Calculated properties

MoRu2Co in P-6m2 | PBEsol | theoretical band gap 0.0 eV